Computed values

HSE06 on r2SCAN geometries predicts that an O atom (bonded to 2 In and 2 Zn at 1.98 to 2.23 Å) in amorphous oxide of In and Zn in the atomic ratio 1:2 (defect-free, quenched sample 4) (remark: such values missed their lab check; a learned potential made the glass; the sign means little, as η is near 1) has a C_Q(¹⁷O) of 2.54 MHz.

r2SCAN+rVV10 predicts that tetragonal (P42/nmc) HfO2 with Sc on 3.12% of the cation sites and P on 3.12% of the cation sites (stress-free, one quasi-random Hf30ScPO64 cell) (remark: the cell is held, and may deform if free) has an effective phonon frequency of the polar modes of 199 cm^-1.

HISS + one-dimensional multiphonon theory with HSE06 coupling gives silver at the hafnium position in HZO (HfZrO4) [Pc] (net spin 0 μB at charge -1 and 1 μB at charge -2) (remark: the host also self-traps holes; other routes probably dominate; depends on where the coupling is taken; such values missed their lab check badly, and real capture can be far faster) a hole capture cross-section σ_p at room temperature via direct multiphonon emission, defect charge q = -2 before capture of 1.4e-17 cm².

rev-vdW-DF2 predicts that SiH3Cl adsorbed on Co/Si-terminated CoSi(100) precovered with 3.4 CO per nm² (1.17 nm² cell) (remark: it may split as it lands) has a smallest bond length between Si of the adsorbate and Co of the surface of 2.24 Å, a smallest bond length between H of the adsorbate and Co of the surface of 1.53 Å, a smallest bond length between Cl of the adsorbate and Co of the surface of 2.34 Å, a longest Si-H bond length in the adsorbate of 1.87 Å and a d(Si–Cl) in the adsorbate of 2.29 Å.

HSE06 gives oxygen at the nitrogen position adjacent to lithium at the gallium position in wurtzite gallium nitride [P6_3mc] (charge +1, spin 1, about C1 symmetry, nucleus: Li with 1 O at 1.91 Å and 3 N at 1.94 to 2.31 Å, part of the defect, 2.23 Å from the atom with the most spin) an isotropic hyperfine constant a(⁷Li) of -2.17 MHz, a lithium-7 axial hyperfine parameter (A∥ − a_iso)/2 of -1.52 MHz, a ⁷Li quadrupolar coupling constant C_Q of 0.32 MHz, an electric field gradient asymmetry parameter of 0.52, a Voronoi spin population of the atom of 0.067 electrons and a PAW-sphere p spin population of the atom of 0.007 electrons.

r2SCAN molecular dynamics gives the recoil ejection of OH from the surface of fluorinated monoclinic HfO2(001), with 7.6 bridging F per nm², then modified (added HF: 0.9 per nm²) (kick along the outward normal to the group OH as a whole, which has 2 O-Hf bonds to the surface and whose O lies 0.96 Å below the highest atom, 1.06 nm² cell at 0 K, one trajectory after a recoil of 7.634 eV) a magnetic moment summed over the atomic spheres of the OH at 5.96 fs of 0.00 Bohr magnetons, a magnetic moment summed over the atomic spheres of the OH at 12.97 fs of 0.00 Bohr magnetons, a magnetic moment summed over the atomic spheres of the OH at 21.56 fs of 0.00 Bohr magnetons, a magnetic moment summed over the atomic spheres of the OH at 33.56 fs of 0.47 Bohr magnetons, a magnetic moment summed over the atomic spheres of the OH at 46.82 fs of 0.58 Bohr magnetons and a magnetic moment summed over the atomic spheres of the OH at 63.74 fs of 0.64 Bohr magnetons.

HSE06-D3(BJ) on r2SCAN+rVV10 geometries gives a bilayer of GaSe-type Ga2SSe (S-Ga-Ga-Se from the bottom) on GaSe in AbbA AccA stacking (sites lettered from the bottom, anions in capitals, strained to a common lattice) (remark: not checked against measurements; sensitive to the layer spacing, which this method didn't relax) an energy referenced to the AbbA BaaB stacking configuration of 97.68 meV per unit cell.

HSE06-D3(BJ)//r2SCAN+rVV10 with a CCSD(T) cluster correction predicts that the etch step (*Si)2SiCl2 + H(g) → (*Si)SiHCl2 + *Si• (H• breaking the Si-Si back bond; once the site has reacted with 1 Cl2) on Si(111) with one Cl on each top Si atom (1.15 nm² cell) (remark: this method missed its lab check on barriers; an adsorbed atom starts beneath the surface; includes the strain of a crowded layer; semilocal DFT tends to lower or remove radicals' barriers; the path was followed in a higher electronic state) has an E_a from the adsorbed state of 0.22 eV, an E_TS relative to the separated reactants of 0.20 eV and a maximum energy climb along the reaction path, from any state to a later one of 0.22 eV.

B3LYP-D4/C-PCM gives the first transition state in the aqueous cleavage of the B-O bond of B(OH)2-OSi(OH)3 (a cluster model of borosilicate glass) by OH⁻ (2 further explicit waters, etchant at 1 mol/L, associative path; at this point: B-O forms) an internuclear distance of the scissile B–O bond to the leaving group of 1.412 Å, an imag. freq. (abs. value) of 175 cm^-1, an interatomic distance r(B-O) for the developing bond of 1.864 Å and an attack angle relative to the bond to the leaving group of 99 degrees.

harmonic transition-state theory on optB88-vdW//rev-vdW-DF2 predicts that the surface reaction CHCNH2* → CHCNH* + H* over θ-CuAl2(101) (Al/Cu termination) (remark: the same calculation in rev-vdW-DF2 missed its lab check on barriers; the surface itself rearranges) has a log₁₀ of the forward rate constant k_f (s⁻¹) at 200 °C of -0.9, a log₁₀ of the forward rate constant k_f (s⁻¹) at 300 °C of 1.4, a log₁₀ of the forward rate constant k_f (s⁻¹) at 400 °C of 3.0, a log10 of the reverse rate coefficient in s⁻¹ per surface site at 300 °C, for unit coverages of the reacting species of 2.6 and a log10 of the reaction probability per incident gas molecule at 300 °C of 0.0.

PBEsol predicts that the fluorine interstitial in alpha-gallium(III) oxide [R-3c] (charge -1) has a F–Ga distance to the 2 nearest Ga neighbors of 1.89 Å, a k_stretch(F–Ga) for the 2 nearest Ga atoms of 7.2 eV/Å², a F–O distance to the 6 nearest O neighbors of 2.28 Å and a k_stretch(F–O) for the 6 nearest O atoms of 6.4 eV/Å².

r2SCAN on r2SCAN+rVV10 geometries gives a free-standing AlN (100) thin film of 6 cation layers (body-centred tetragonal, P42/mnm) (indexed on a 5.3 × 5.3 × 3.1 Å cell, 2×1 cell, with 2 H2O taken up on each face per 33 Å² cell) (remark: the same calculation in r2SCAN+rVV10 missed its lab check) a surface energy per unit area (mean of both faces, relative to the crystal and free H2O at 0 K) of -1.0 J/m2 and a ΔE per adsorbed H2O with respect to the clean film (negative when adsorption is favored) of -2.817 eV.

r2SCAN on r2SCAN+rVV10 geometries predicts that the reaction S-S + H2O → S-OH + H-S of one molecule with one S-S bond in amorphous phase of GeS2 (at one 2.06 Å bond picked for a low transition state, with the attacked S bonded to 1 S and 1 Ge, and the leaving S to 1 S and 1 Ge at an angle of 106° to the bond) (remark: barely checked against measurements; a learned potential made the glass; other bonds change too; probably about 0.2 eV too low, to judge by coupled cluster on molecules) has a TS energy (relative to the isolated molecule and bare glass) of 2.02 eV and an E_act with respect to the molecule's most favorable state next to the bond of 2.14 eV.

r2SCAN molecular dynamics gives the recoil ejection of Cl from the surface of initially bare Cu(110), then modified (added Cl: 16.7 per nm²) (kick along the outward normal to the Cl atom, which has 2 Cl-Cu bonds to the surface and lies 2.61 Å below the highest atom, 0.72 nm² cell at 0 K, one trajectory after a recoil of 5.866 eV) a force pulling the Cl atom back toward the surface at 9.37 fs of 1.49 eV/Å, a force pulling the Cl atom back toward the surface at 19.5 fs of 0.50 eV/Å, a force pulling the Cl atom back toward the surface at 29.69 fs of 0.71 eV/Å, a force pulling the Cl atom back toward the surface at 40.27 fs of 1.36 eV/Å, a force pulling the Cl atom back toward the surface at 49.9 fs of 1.47 eV/Å and a force pulling the Cl atom back toward the surface at 62.9 fs of 1.27 eV/Å.

LAK on r2SCAN geometries gives an O atom (bonded to 1 In, 2 Ga and 1 Zn; 2.61 Å from the defect) at an O vacancy with one H 2.3 Å away (charge -1; as H on metal; the missing O was bonded to 2 In and 2 Zn; the metals nearest to the vacant site are Zn at 1.6 Å, In at 1.8 Å, Zn at 1.9 Å, In at 2.3 Å and Ga at 3.4 Å) in InGaZnO4 (amorphous, quench rate = 270 K/ps) (remark: such values missed their lab check; a learned potential made the glass; it may ionize in a larger cell; metals trap two of the electrons, and in HSE06 such forms are almost never as stable as charge +1; the sign means little, as η is near 1) a C_Q(¹⁷O) of 1.96 MHz.

PBEsol ΔSCF on r2SCAN+rVV10 geometries gives an N atom (in C2H6N; bonded to 2 C, and to 2 W of the surface) of the adsorbed product of the step SiMe3(NMe2) → SiMe3* + NMe2* on half-monolayer (2×1) phase of O in triply coordinated sites on W(110) (coverage 0.88 per nm²) (remark: its lab check passed, but had no case like this; the product may have lower forms) a binding energy of the N 1s photoemission line (zero at the Fermi level, calibrated using one measured line) of 398.69 eV.

LAK ΔSCF on r2SCAN geometries predicts that an O atom (bonded to 3 Al at 1.75 to 1.84 Å; 2.8 Å from the defect's centre; 3.6 Å into the amorphous Al2O3 from the electrode's outer plane) at interstitial O (2.0 Å into the amorphous Al2O3 from the electrode's outer plane) in a stack of TaN(001)–amorphous Al2O3–TaN(001) junction with O added at an areal density of 4.8 nm⁻² (remark: atoms' shifts narrowly missed their lab check; one small model of the interface; the stack has a lower, rebuilt form; includes a wider rearrangement of the stack; atoms move off their sites; the oxide's binding energies are probably too high) has an O 1s CEBE (zero at E_F, scale calibrated to one measured line) of 531.19 eV.

r2SCAN gives Cl on Te's site next to a vacancy of Cd in zinc-blende CdTe [F-43m] (charge -1, atom: Cl with 3 Cd at 2.74 Å, part of the defect) a ground-state Bader charge of Cl of -0.67 e.

HSE06 predicts that P-vacancy defect near the interface of a pseudomorphically strained In0.5Ga0.5P epilayer on GaAs(001) (3.5 Å into the In0.5Ga0.5P from interface 1, at a site bonded to 2 Ga + 2 In) (remark: one site in one model; shallow levels aren't counted) has a stable charge state at the VBM of GaAs of 1 e and a thermodynamically stable charge state at E_F = E_CBM in GaAs of -1 e.

r2SCAN on HSE06 geometries predicts that Mn on Hf's site in HfSiO4 [I41/amd] (charge 0, spin 3/2, about C2v symmetry, nucleus: O with 1 Si at 1.64 Å, 1 Mn at 2.10 Å and 1 Hf at 2.27 Å, 2.1 Å from the atom with the most spin, mean of 2 alike) has a ¹⁷O nuclear quadrupole coupling e²Qq/h of -4.61 MHz and a Voronoi spin population of the atom of 0.010 electrons.

r2SCAN+rVV10//rev-vdW-DF2 predicts that SiH4* → SiH3* + H* on the Si-terminated tetragonal WSi2(112) surface with 4.0 N(CH3)2/nm² preadsorbed (1.24 nm² cell) (remark: the same calculation in rev-vdW-DF2 missed its lab check on clean surfaces' barriers) has an activation energy from the adsorbed reactant of 0.68 eV, an activation barrier for the back reaction starting from separately adsorbed products of 1.44 eV and a saddle-point energy with respect to the gaseous reactant of 0.43 eV.

RPBE on rescaled rev-vdW-DF2 geometries predicts that Pd substituting for one Si atom in the outermost atomic layer of Si-terminated Mo3Si(110) (remark: the same calculation in rev-vdW-DF2 missed its lab check on pure metals) has an E_f(Pd_Si) with respect to solid Pd and Si of 1.19 eV and an E_seg (vs. equivalent site 3.2 Å deep, negative when this site is preferred) of -0.19 eV.

r2SCAN gives a Ga atom (bonded to 5 O; 1.99 Å from the defect) at an O vacancy with one H 3.9 Å away (charge -1; as H on metal; the missing O was bonded to 1 Ga and 3 Zn; the metals nearest to the vacant site are Ga at 1.6 Å, Zn at 1.6 Å, Ga at 2.0 Å, Ga at 3.2 Å and Ga at 3.3 Å) in amorphous InGaZnO_x (In/Ga/Zn molar ratio 1/3/2) (remark: not checked against measurements; a learned potential made the glass; it may ionize in a larger cell; metals trap two of the electrons, and in HSE06 such forms are almost never as stable as charge +1; without the cell's charged background, about 0.2 eV higher per unit of positive charge; with the core hole its sign may differ) a Ga 1s binding energy shift without final-state effects, relative to the Ga average in the defect-free film of -0.22 eV and a change in the atom's initial-state Ga 1s binding energy on introducing the defect of -0.25 eV.

transition-state theory on PBEsol gives a single Ni adatom at an A step (with a square microfacet) of Rh(111) (remark: the same calculation in r2SCAN+rVV10 missed its lab check on barriers) a per-path rate constant for hopping along the foot of the step at 25 °C of 30 s⁻¹, a per-path rate constant for hopping along the foot of the step at 100 °C of 5700 s⁻¹, a per-path rate constant for hopping along the foot of the step at 250 °C of 2.3e+06 s⁻¹ and a per-path rate constant for hopping along the foot of the step at 400 °C of 6.2e+07 s⁻¹.

RPBE//r2SCAN+rVV10 gives the reaction O-Hf(NEtMe)3* + H2S → O-Hf(NEtMe)2(SH)* + HNEtMe (co-reactant's ligand exchange; following O-H* + Hf(NEtMe)4 → O-Hf(NEtMe)3* + HNEtMe; the grafted Hf is bonded to one O and one OH of the surface) on silanol-terminated SiO2(101) in the α-cristobalite structure, α_OH = 4.9 OH/nm² (single silanols only) (1.63 nm² cell) (remark: r2SCAN+rVV10 missed its lab check on barriers; a lower path may exist; the saddle may be that of another motion) an activation barrier, largest rise from a minimum to a saddle of 0.42 eV, a TS energy vs. separated reactants of 0.50 eV and a backward barrier, largest climb from a minimum to a saddle of 0.66 eV.

HSE06 ΔSCF predicts that an O atom (bonded to 1 O at 1.45 Å, 1 Al at 1.98 Å and 1 Zr at 2.07 Å; bonded to the added Al; 1.6 Å into the orthorhombic Hf0.5Zr0.5O2 from the interface) at an O vacancy with 2 Al in place of Hf and Zr beside it (charge +2; 1.2 Å into the orthorhombic Hf0.5Zr0.5O2 from the interface) in a stack of o-phase Hf0.5Zr0.5O2(100) on an amorphous SiO2 layer (remark: atoms' shifts narrowly missed their lab check; one small model of the interface; the alloy is an ordered stand-in) has an O 1s binding energy shift with respect to the same atom without the defect of 3.64 eV.

harmonic transition-state theory on rev-vdW-DF2 gives the surface reaction H2O_ads → OH_ads + H_ads on Ir(111) with 7.8 × 10¹⁴ cm⁻² of preadsorbed CO (1.03 nm² cell) (remark: this method missed its lab check on clean surfaces' barriers; the layer rearranges into a higher form than its reference, and a lower one may exist) a log₁₀ of the forward rate constant k_f (s⁻¹) at 200 °C of 4.8, a log₁₀ of the forward rate constant k_f (s⁻¹) at 300 °C of 6.0, a log₁₀ of the forward rate constant k_f (s⁻¹) at 400 °C of 7.0, a log10 of the reverse rate coefficient in s⁻¹ per surface site at 300 °C, for unit coverages of the reacting species of 9.0 and a log10 of the reactive sticking coefficient at 300 °C, neglecting site blocking by the layer of -7.5.

r2SCAN+rVV10 predicts that the band of the wag of NH2 bonded to Si (mixed with the bend of NH bonded to two Si; one mode per cell) at the reacting site after the step Ru(dmbd)(CO)3 → Ru(dmbd)(CO)2* + CO (dmbd = 2,3-dimethylbutadiene) on β-Si3N4(0001) with 6.0 NH2/nm² and 6.0 NH/nm² (1.5 nm² cell) (remark: such values missed their lab check in r2SCAN+rVV10; the product may have lower forms; less sure, as it couples to atoms that were held) has a harmonic frequency of 716 cm^-1.

RPBE on r2SCAN geometries gives Ta impurity in zirconium carbide (ZrC) [Fm-3m] (rich limits set by the pure elements or spontaneous vacancies, ignoring other compounds) (remark: not checked against measurements) an equilibrium interstitial diffusion activation energy Q in the Zr-rich limit, measured from its lowest-energy site of 10.65 eV and an equilibrium interstitial diffusion activation energy Q in the C-rich limit, measured from its lowest-energy site of 11.53 eV.

LAK ΔSCF on r2SCAN geometries gives a Ti atom (bonded to 5 N at 2.05 to 2.16 Å and 1 O at 2.18 Å; bonded to the added O; 2.4 Å into the electrode from the electrode's outer plane that the polarization points towards) at O on N's site (1.2 Å into the electrode from the electrode's outer plane that the polarization points towards) in a stack of TiN(111)/orthorhombic Hf0.5Zr0.5O2/TiN(111) stack (remark: atoms' shifts narrowly missed their lab check; one small model of the interface; the stack's own moments are left out) a Ti 2p binding energy shift with respect to the same atom without the defect of 0.03 eV.

LDA predicts that o-Hf0.5Zr0.5O2 (Pca2₁, polar) with 3.12% of O sites vacant and uncompensated (clamped to the polar phase's (001) plane at -2% biaxial strain, in its own lowest orientation, one quasi-random Hf16Zr16O62 cell) (remark: not checked against measurements) has a relative energy with respect to the ferroelectric Pca2_1 film of -20.7 meV per formula unit.

HISS predicts that manganese at the boron position in cubic boron arsenide (net spin 4 μB at charge 0 and 5 μB at charge -1) (remark: such values missed their lab check) has a vertical transition energy for radiative electron capture, initial charge state 0 of 1.53 eV, an optical ionization energy (vertical) for electron detrapping from charge -1 of 1.74 eV, a vertical optical emission energy, defect to valence band, charge -1 before capture of 0.41 eV and a vertical photoionisation energy for hole release from charge state 0 of 0.62 eV.